Calculated properties

LaNbO4 (I41/a), interstitial O by r2SCAN with HSE06 band edges → number of unpaired electrons (q = +2) 0.00, number of unpaired electrons (q = +1) 1, number of unpaired electrons (q = 0) 0.00, number of unpaired electrons (q = -2) 0.00
LiBa2ReN4 (P2_1/m), C-on-N substitution, at (0.38, 0.25, 0.63) on a 2e lattice site by r2SCAN with HSE06 band edges → number of unpaired electrons (q = +3) 0.00, number of unpaired electrons (q = +1) 0.00, number of unpaired electrons (q = 0) 1, number of unpaired electrons (q = -1) 0.00
antifluorite K2PtCl6 (Fm-3m), Sr-on-K substitution by r2SCAN+rVV10 with HSE06 band edges (remark: further charges may be stable) → number of unpaired electrons (q = +1) 0.00, number of unpaired electrons (q = 0) 1
ordered Mg0.5Zn0.5Te (P-4m2), Te-on-Zn antisite by r2SCAN+rVV10 with HSE06 band edges (remark: further charges may be stable) → number of unpaired electrons (q = +2) 0.00, number of unpaired electrons (q = +1) 1, number of unpaired electrons (q = 0) 0.00, number of unpaired electrons (q = -2) 0.00
TiSn9O20 (C2/m), interstitial Sn by r2SCAN with HSE06 band edges (remark: further charges may be stable) → number of unpaired electrons (q = +4) 0.00, number of unpaired electrons (q = +3) 1, number of unpaired electrons (q = +2) 0.00
KInBr3 (P-3), Te-on-Br substitution, Wyckoff site 6g, x = 0.09, y = 0.39, z = 0.12 by r2SCAN+rVV10 with HSE06 band edges → number of unpaired electrons (q = +1) 0.00, number of unpaired electrons (q = 0) 1, number of unpaired electrons (q = -1) 0.00
T-YTaO4 (I41/a), O vacancy by r2SCAN with HSE06 band edges (remark: further charges may be stable) → number of unpaired electrons (q = +2) 0.00, number of unpaired electrons (q = +1) 1, number of unpaired electrons (q = 0) 0.00
Mg2TiO4 (P4_122), F-on-O substitution, 8d site (0.03, 0.26, 0.75) by r2SCAN with HSE06 band edges (remark: further charges may be stable) → number of unpaired electrons (q = +1) 0.00, number of unpaired electrons (q = 0) 1